Computed values

Formula & Space group & System & Theory & Remark & Principal ¹⁴N hyperfine value (smallest in size) [MHz] & Principal ¹⁴N hyperfine value (middle in size) [MHz] & Principal ¹⁴N hyperfine value (largest in size) [MHz] & Core-polarization part of the isotropic ¹⁴N hyperfine coupling [MHz] \\
\hline
AlN (aluminium nitride) & - & tin atom occupying an aluminum lattice site (SnAl), charge 0, spin 1/2, about Cs symmetry, nucleus: N with 4 Al at 1.89 to 1.90 Å, 3.49 Å from the atom with the most spin & HSE06 hybrid DFT & this charge is never the stable one & 6.53 & 6.58 & 8.10 & -0.25 \\
beta-trisilicon tetranitride & P6₃/m & hafnium atom occupying a silicon lattice site next to a carbon atom occupying a silicon lattice site (HfSi–CSi), charge -1, spin 1/2, about Cs symmetry, nucleus: N with 1 C at 1.38 Å, 1 Si at 1.69 Å and 1 Hf at 2.03 Å, 1.38 Å from the atom with the most spin & HSE06 hybrid DFT & - & -2.10 & -6.88 & -7.25 & -0.25 \\